We ran HSE06 on orthorhombic C5H6N2 [No. 19] and found that its computed bandgap is 4.6 eV.
When Na3Np2TiS6 [C2/m] is calculated with HSE06, the computed bandgap is 0.9 eV.
When double perovskite Ca2AlTaO6 is calculated with HSE06, the computed bandgap is 5.9 eV.
We ran HSE06 on triclinic C18H20N4O6 [No. 2] and found that its computed bandgap is 3.4 eV.